{"formula": "Cs2V4O11", "sg": "Pmm2", "xc": "at 0 K, r2SCAN", "largest linear electro-optic coefficient at constant strain [pm/V]": 10.32, "max. n³r^S [pm/V]": 64.4, "n³r^S/ε in the optimum orientation (ε ∥ applied field) [pm/V]": 5.45}